In2AlAs3 (Pm) by PET-OMat-S (machine-learned potential) -> formation energy -0.30 eV/atom
TaMoS2Se2 (Pm) by PET-MAD-S 1.6 (machine-learned potential) (remark: doubtful: it includes the strain energy of another functional's geometry) -> formation energy -0.95 eV/atom